DFT results

step in which adsorbed cyclo[CH(SiH2)CHCHCHCH] gives up H to the Mo/Si-terminated MoSi2(110) surface of tetragonal MoSi2, leaving cyclo[CH(SiH)CHCHCHCH]* by harmonic transition-state theory on rev-vdW-DF2 (remark: this method missed its lab check on barriers) -> log10(kf/s⁻¹) at 200 °C 11.1, log10(kf/s⁻¹) at 300 °C 11.5, log10(kf/s⁻¹) at 400 °C 11.8, 300 °C reverse rate constant per site at unit coverages, log10(k/s⁻¹) 11.6
CHCHN_ads → C2H2_ads + N_ads on aluminum-terminated Ni2Al3(10-11) by harmonic transition-state theory on rev-vdW-DF2 (remark: this method missed its lab check on barriers; the surface itself rearranges; a much lower path may exist) -> log10(kf/s⁻¹) at 200 °C 0.8, log10(kf/s⁻¹) at 300 °C 2.9, log10(kf/s⁻¹) at 400 °C 4.5, 300 °C reverse rate constant per site at unit coverages, log10(k/s⁻¹) -7.4
decomposition of SiHCl3* to SiCl3* + H* over silicon-terminated tetragonal WSi2(112) with preadsorbed oxygen (12.9 atoms/nm²), simulation cell of 1.24 nm² in the surface plane by harmonic transition-state theory on r2SCAN+rVV10//rev-vdW-DF2 (remark: the same calculation in rev-vdW-DF2 missed its lab check on clean surfaces' barriers; the surface itself rearranges; may include a further rebuilding of the surface) -> log10(kf/s⁻¹) at 200 °C 0.1, log10(kf/s⁻¹) at 300 °C 2.3, log10(kf/s⁻¹) at 400 °C 3.9, 300 °C reverse rate constant per site at unit coverages, log10(k/s⁻¹) -1.5, log10(sr) at 300 °C, with sr the reactive sticking coefficient without blocking by the layer -9.4
reaction Ru(Me-amd)2(CO)2* → Ru(CH3NC(CH3)NCH2)(Me-amd)(CO)2* + H* on Ru(0001) precovered with 23.9 B per nm², 1.59 nm² cell, Me-amd: N,N'-dimethylacetamidinate by harmonic transition-state theory on rev-vdW-DF2 (remark: this method missed its lab check on clean surfaces' barriers; the surface itself rearranges; the saddle has no imaginary mode on a rigid slab; the search may have missed a lower arrangement of the layer; may be too fast, as any rise to the separated fragments isn't counted) -> log10(kf/s⁻¹) at 200 °C 4.2, log10(kf/s⁻¹) at 300 °C 5.6, log10(kf/s⁻¹) at 400 °C 6.5
the reaction HI* + O* → OH* + I* on Mo(110) precovered with 10.7 O per nm², 1.12 nm² cell by harmonic transition-state theory on RPBE//rev-vdW-DF2 (remark: the layer has a lower arrangement that the search missed) -> log10 of the site-normalized forward rate constant in s⁻¹ at unit coverages, 200 °C 2.6, log10 of the site-normalized forward rate constant in s⁻¹ at unit coverages, 300 °C 4.4, log10 of the site-normalized forward rate constant in s⁻¹ at unit coverages, 400 °C 5.6, 300 °C reverse rate constant per site at unit coverages, log10(k/s⁻¹) -2.5
the reaction HfBr* → Hf* + Br* on Hf/N-terminated HfN(100) by harmonic transition-state theory on r2SCAN+rVV10//rev-vdW-DF2 (remark: the same calculation in rev-vdW-DF2 missed its lab check on barriers) -> log10(kf/s⁻¹) at 200 °C 5.5, log10(kf/s⁻¹) at 300 °C 6.7, log10(kf/s⁻¹) at 400 °C 7.6, 300 °C reverse rate constant per site at unit coverages, log10(k/s⁻¹) 10.9
SiF2CH3* dissociation into CH3* and SiF2* on Pt(111) by harmonic transition-state theory on rev-vdW-DF2 (remark: this method missed its lab check on barriers) -> log10(kf/s⁻¹) at 200 °C 7.3, log10(kf/s⁻¹) at 300 °C 8.2, log10(kf/s⁻¹) at 400 °C 8.8, 300 °C reverse rate constant per site at unit coverages, log10(k/s⁻¹) 4.3
bond-breaking step that turns adsorbed SiCl2CH3 into adsorbed SiClCH3 plus chlorine adatom on Co/Si-terminated CoSi2(110) by harmonic transition-state theory on optB88-vdW//rev-vdW-DF2 (remark: the same calculation in rev-vdW-DF2 missed its lab check on barriers) -> log10(kf/s⁻¹) at 200 °C 9.9, log10(kf/s⁻¹) at 300 °C 10.3, log10(kf/s⁻¹) at 400 °C 10.6, 300 °C reverse rate constant per site at unit coverages, log10(k/s⁻¹) 10.5
reaction Rh(EtCp)(chd)* → Rh(cyclo[C(CHCH3)CHCHCHCH])(chd)* + H* on Rh(211) precovered with 7.9 NH per nm², 1.78 nm² cell, chd: 1,3-cyclohexadiene by harmonic transition-state theory on r2SCAN+rVV10//rev-vdW-DF2 (remark: the same calculation in rev-vdW-DF2 missed its lab check on clean surfaces' barriers; the slab's lower magnetic state isn't used; may be too fast, as any rise to the separated fragments isn't counted) -> log10(kf/s⁻¹) at 200 °C -3.7, log10(kf/s⁻¹) at 300 °C -0.9, log10(kf/s⁻¹) at 400 °C 1.1, log10(sr) at 300 °C, with sr the reactive sticking coefficient without blocking by the layer -6.9
MoF5* + H* → MoF4* + HF* on Si-terminated Mo5Si3(110) by harmonic transition-state theory on optB88-vdW//rev-vdW-DF2 (remark: the same calculation in rev-vdW-DF2 missed its lab check on barriers; a much lower path may exist) -> log10 of the site-normalized forward rate constant in s⁻¹ at unit coverages, 200 °C -10.7, log10 of the site-normalized forward rate constant in s⁻¹ at unit coverages, 300 °C -6.5, log10 of the site-normalized forward rate constant in s⁻¹ at unit coverages, 400 °C -3.5, 300 °C reverse rate constant per site at unit coverages, log10(k/s⁻¹) 3.3
reaction Rh(CH2CHCH2)(CO)2* → Rh(CO)2* + CH2CHCH2* on Si-terminated MnP-type RhSi(011) (axes b < a < c) precovered with 7.6 I per nm², simulation cell of 1.58 nm² in the surface plane by harmonic transition-state theory on r2SCAN+rVV10//rev-vdW-DF2 (remark: the same calculation in rev-vdW-DF2 missed its lab check on clean surfaces' barriers; an adsorbed state may be short-lived; the surface itself rearranges; the layer rearranges into a higher form than its reference, and a lower one may exist; only an estimate, as no saddle converged; may be too fast, as any rise to the separated fragments isn't counted) -> log10(kf/s⁻¹) at 200 °C -19.4, log10(kf/s⁻¹) at 300 °C -14.3, log10(kf/s⁻¹) at 400 °C -10.7
HF* dissociation to F* and H* on the Ir(100) surface by harmonic transition-state theory on r2SCAN+rVV10//rev-vdW-DF2 (remark: the same calculation in rev-vdW-DF2 missed its lab check on barriers) -> log10(kf/s⁻¹) at 200 °C 7.5, log10(kf/s⁻¹) at 300 °C 8.0, log10(kf/s⁻¹) at 400 °C 8.4, 300 °C reverse rate constant per site at unit coverages, log10(k/s⁻¹) 4.0, log₁₀ of the surface reaction probability per collision from the gas phase at 300 °C -2.7
reaction Al(N(CH3)2)3* → Al(N(CH3)2)2* + N(CH3)2* on Al-terminated RuAl(100) precovered with 1.9 dmbd per nm², 1.61 nm² cell, dmbd: 2,3-dimethylbutadiene by harmonic transition-state theory on RPBE//rev-vdW-DF2 (remark: the layer rearranges into a higher form than its reference, and a lower one may exist; may be too fast, as any rise to the separated fragments isn't counted; the reactant is unbound in this method, so this means little) -> log10(kf/s⁻¹) at 200 °C -26.0, log10(kf/s⁻¹) at 300 °C -19.9, log10(kf/s⁻¹) at 400 °C -15.7
surface reaction IrCl(CO)3* → Ir(CO)3* + Cl* on IrAl (110), Al/Ir-terminated, carrying 5.9 Cl per nm² beforehand, simulation cell of 1.02 nm² in the surface plane by harmonic transition-state theory on RPBE//rev-vdW-DF2 (remark: the layer rearranges into a higher form than its reference, and a lower one may exist; an adsorbed state may be short-lived; the barrier may be far too high, as the top wasn't joined to the reactant; no saddle, as the path falls straight to the products; may be too fast, as any rise to the separated fragments isn't counted; the reactant is unbound in this method, so this means little) -> log10(kf/s⁻¹) at 200 °C 8.3, log10(kf/s⁻¹) at 300 °C 9.2, log10(kf/s⁻¹) at 400 °C 9.8
the reaction H2* + F* → HF* + H* on Al/Rh-terminated RhAl(110) precovered with 9.9 F per nm², 1.01 nm² cell by harmonic transition-state theory on rev-vdW-DF2 (remark: this method missed its lab check on clean surfaces' barriers; the surface itself rearranges; it may split as it lands; the layer rearranges into a lower form than its reference; the layer has a lower arrangement that the search missed; the barrier may be too high, as the path starts above the reactants' lowest state; the search may have missed a lower arrangement of the layer; may include a further rebuilding of the surface; only an estimate, as no saddle converged) -> log10 of the site-normalized forward rate constant in s⁻¹ at unit coverages, 200 °C -0.1, log10 of the site-normalized forward rate constant in s⁻¹ at unit coverages, 300 °C 2.1, log10 of the site-normalized forward rate constant in s⁻¹ at unit coverages, 400 °C 3.7
the reaction Ti(CH3)2(Cp)* → Ti(CH3)(Cp)* + CH3* on Si/Ti-terminated Ti5Si3(0001) by harmonic transition-state theory on rev-vdW-DF2 (remark: this method missed its lab check on barriers; the program warned about an electronic state; the barrier may be far too high, as the path may not begin at the reactant's lowest pose) -> log10(kf/s⁻¹) at 200 °C 7.9, log10(kf/s⁻¹) at 300 °C 8.6, log10(kf/s⁻¹) at 400 °C 9.2, 300 °C reverse rate constant per site at unit coverages, log10(k/s⁻¹) 1.7
the reaction Ti(N(CH3)2)2Cl2* + H* → Ti(N(CH3)2)Cl2* + HN(CH3)2* on Si-terminated C54-TiSi2(111) precovered with 13.9 H per nm², 1.36 nm² cell by harmonic transition-state theory on rev-vdW-DF2 (remark: this method missed its lab check on clean surfaces' barriers; the surface itself rearranges; the layer rearranges into a higher form than its reference, and a lower one may exist; may include a further rebuilding of the surface; the barrier may be too low, as DFT didn't follow the whole path; DFT didn't follow the whole path; may be too fast, as any rise to the separated fragments isn't counted) -> log10 of the site-normalized forward rate constant in s⁻¹ at unit coverages, 200 °C -3.8, log10 of the site-normalized forward rate constant in s⁻¹ at unit coverages, 300 °C -1.1, log10 of the site-normalized forward rate constant in s⁻¹ at unit coverages, 400 °C 0.8
reaction Pt(CH3)2(CO)2* → Pt(CH3)2(CO)* + CO* on Si-terminated PtSi(011) (axes b < a < c) precovered with 15.8 Si per nm², simulation cell of 1.58 nm² in the surface plane by harmonic transition-state theory on r2SCAN+rVV10//rev-vdW-DF2 (remark: the same calculation in rev-vdW-DF2 missed its lab check on clean surfaces' barriers; the surface itself rearranges; the search may have missed a lower arrangement of the layer; may be too fast, as any rise to the separated fragments isn't counted) -> log10(kf/s⁻¹) at 200 °C 8.7, log10(kf/s⁻¹) at 300 °C 9.6, log10(kf/s⁻¹) at 400 °C 10.3, log₁₀ of the surface reaction probability per collision from the gas phase at 300 °C 0.0
reaction SiCH3* → CH3* + Si* on Si-terminated IrSi(011) (axes b < a < c) precovered with 12.7 Si per nm², simulation cell of 1.57 nm² in the surface plane by harmonic transition-state theory on optB88-vdW//rev-vdW-DF2 (remark: the same calculation in rev-vdW-DF2 missed its lab check on clean surfaces' barriers; the surface itself rearranges) -> log10(kf/s⁻¹) at 200 °C -3.4, log10(kf/s⁻¹) at 300 °C -0.5, log10(kf/s⁻¹) at 400 °C 1.5, 300 °C reverse rate constant per site at unit coverages, log10(k/s⁻¹) -2.8
reaction Ni(CH3CH(CH3)NC(CH3)NC(CH3)CH3)(iPr-amd)* → Ni(iPr-amd)* + CH3CH(CH3)NC(CH3)NC(CH3)CH3* on Al-terminated NiAl(100), iPr-amd: N,N'-diisopropylacetamidinate by harmonic transition-state theory on rev-vdW-DF2 (remark: this method missed its lab check on barriers; only an estimate, as no saddle converged) -> log10(kf/s⁻¹) at 200 °C 6.0, log10(kf/s⁻¹) at 300 °C 7.2, log10(kf/s⁻¹) at 400 °C 8.0, 300 °C reverse rate constant per site at unit coverages, log10(k/s⁻¹) -4.8
reaction AlH2* + CuI* → AlH2I* + Cu* on Cu(111) by harmonic transition-state theory on RPBE//rev-vdW-DF2 -> log10 of the site-normalized forward rate constant in s⁻¹ at unit coverages, 200 °C 10.9, log10 of the site-normalized forward rate constant in s⁻¹ at unit coverages, 300 °C 11.1, log10 of the site-normalized forward rate constant in s⁻¹ at unit coverages, 400 °C 11.3, 300 °C reverse rate constant per site at unit coverages, log10(k/s⁻¹) 11.2
elementary step Ta(N(CH3)2)4(NH2)* → Ta(N(CH3)2)3(NH2)* + N(CH3)2* on the N-terminated ε-TaN(10-11) surface by harmonic transition-state theory on optB88-vdW//rev-vdW-DF2 (remark: the same calculation in rev-vdW-DF2 missed its lab check on barriers) -> log10(kf/s⁻¹) at 200 °C 8.0, log10(kf/s⁻¹) at 300 °C 8.8, log10(kf/s⁻¹) at 400 °C 9.4, 300 °C reverse rate constant per site at unit coverages, log10(k/s⁻¹) -11.3
the reaction Al(CH3)BrCl* → Al(CH3)Cl* + Br* on Al-terminated D023-ZrAl3(110) by harmonic transition-state theory on RPBE//rev-vdW-DF2 -> log10(kf/s⁻¹) at 200 °C 11.9, log10(kf/s⁻¹) at 300 °C 12.0, log10(kf/s⁻¹) at 400 °C 12.1, 300 °C reverse rate constant per site at unit coverages, log10(k/s⁻¹) 10.6, log₁₀ of the surface reaction probability per collision from the gas phase at 300 °C 0.0
CH3CHCHC* → CH3CCHC* + H* step on the (101) face of Al/Cu-terminated θ-CuAl2 by harmonic transition-state theory on r2SCAN+rVV10//rev-vdW-DF2 (remark: the same calculation in rev-vdW-DF2 missed its lab check on barriers; the surface itself rearranges) -> log10(kf/s⁻¹) at 200 °C 3.1, log10(kf/s⁻¹) at 300 °C 4.9, log10(kf/s⁻¹) at 400 °C 6.2, 300 °C reverse rate constant per site at unit coverages, log10(k/s⁻¹) 3.6
reaction ScCp2Cl* → ScCp2* + Cl* on Al/Sc-terminated Al3Sc(111) precovered with 15.3 Al per nm², simulation cell of 2.03 nm² in the surface plane by harmonic transition-state theory on optB88-vdW//rev-vdW-DF2 (remark: the same calculation in rev-vdW-DF2 missed its lab check on clean surfaces' barriers; the surface itself rearranges; the layer rearranges into a higher form than its reference, and a lower one may exist; only an estimate, as no saddle converged; may be too fast, as any rise to the separated fragments isn't counted) -> log10(kf/s⁻¹) at 200 °C 4.4, log10(kf/s⁻¹) at 300 °C 5.9, log10(kf/s⁻¹) at 400 °C 6.9, log₁₀ of the surface reaction probability per collision from the gas phase at 300 °C 0.0
SiCl3(a) → SiCl2(a) + Cl(a) on Si-terminated NiSi2(111) predosed to a coverage of 7.8 O atoms/nm², simulation cell of 1.15 nm² in the surface plane by harmonic transition-state theory on optB88-vdW//rev-vdW-DF2 (remark: the same calculation in rev-vdW-DF2 missed its lab check on clean surfaces' barriers; the surface itself rearranges; the layer rearranges into a lower form than its reference; the layer has a lower arrangement that the search missed; counts from the reactant's rearranged layer; the search may have missed a lower arrangement of the layer; may include a further rebuilding of the surface; may be too fast, as any rise to the separated fragments isn't counted) -> log10(kf/s⁻¹) at 200 °C 9.5, log10(kf/s⁻¹) at 300 °C 10.1, log10(kf/s⁻¹) at 400 °C 10.4
MoOCl4* → MoCl4* + O* on the Si-terminated Mo3Si(110) surface with 3.0 N(CH3)2/nm² preadsorbed, simulation cell of 1.35 nm² in the surface plane by harmonic transition-state theory on r2SCAN+rVV10//rev-vdW-DF2 (remark: the same calculation in rev-vdW-DF2 missed its lab check on clean surfaces' barriers; the barrier may be too high, as the path starts above the reactants' lowest state; the saddle has no imaginary mode on a rigid slab; the layer rearranges into a higher form than its reference, and a lower one may exist; may be too fast, as any rise to the separated fragments isn't counted) -> log10(kf/s⁻¹) at 200 °C 9.1, log10(kf/s⁻¹) at 300 °C 9.8, log10(kf/s⁻¹) at 400 °C 10.3, log10(sr) at 300 °C, with sr the reactive sticking coefficient without blocking by the layer 0.0
surface reaction CH3CHCH_ads → CH3CCH_ads + H_ads on NiSi(010) terminated by both Ni and Si atoms (axis convention b < a < c) by harmonic transition-state theory on rev-vdW-DF2 (remark: this method missed its lab check on barriers) -> log10(kf/s⁻¹) at 200 °C 7.0, log10(kf/s⁻¹) at 300 °C 8.1, log10(kf/s⁻¹) at 400 °C 8.8, 300 °C reverse rate constant per site at unit coverages, log10(k/s⁻¹) 6.0
reaction CoCp2* → Co(Cp)* + (Cp)* on Co/Si-terminated CoSi(100) precovered with 10.2 H per nm², simulation cell of 1.56 nm² in the surface plane by harmonic transition-state theory on RPBE//rev-vdW-DF2 (remark: includes a transfer of charge that depends on the cell, and is probably overstated; a lower path may have been missed; DFT didn't follow the whole path; may be too fast, as any rise to the separated fragments isn't counted) -> log10(kf/s⁻¹) at 200 °C -5.7, log10(kf/s⁻¹) at 300 °C -2.5, log10(kf/s⁻¹) at 400 °C -0.3
the reaction Ni(cyclo[C(CHCH3)CHCHCHCH])* → Ni* + cyclo[C(CHCH3)CHCHCHCH]* on Ni(111) by harmonic transition-state theory on RPBE//rev-vdW-DF2 (remark: an adsorbate's ring lies on the surface, and has nearly left its metal) -> log10(kf/s⁻¹) at 200 °C 8.2, log10(kf/s⁻¹) at 300 °C 8.9, log10(kf/s⁻¹) at 400 °C 9.4
reaction W(CH3C(CH2)(CH3)N)((CH3)3CN)(N(CH3)2)2* → W((CH3)3CN)(N(CH3)2)2* + CH3C(CH2)(CH3)N* on W(110) by harmonic transition-state theory on RPBE//rev-vdW-DF2 (remark: the barrier may be far too high, as the top wasn't joined to the reactant; no saddle, as the path falls straight to the products) -> log10(kf/s⁻¹) at 200 °C 4.7, log10(kf/s⁻¹) at 300 °C 6.2, log10(kf/s⁻¹) at 400 °C 7.2, 300 °C reverse rate constant per site at unit coverages, log10(k/s⁻¹) -9.0
reaction C2H2* → 2 CH* on Ru/Si-terminated CsCl-type RuSi(110) precovered with 14.4 Si per nm², simulation cell of 0.97 nm² in the surface plane by harmonic transition-state theory on RPBE//rev-vdW-DF2 (remark: the surface itself rearranges; an adsorbed state may be short-lived; the barrier may be too high, as the path starts above the reactants' lowest state) -> log10(kf/s⁻¹) at 200 °C -6.4, log10(kf/s⁻¹) at 300 °C -2.9, log10(kf/s⁻¹) at 400 °C -0.5, 300 °C reverse rate constant per site at unit coverages, log10(k/s⁻¹) -12.1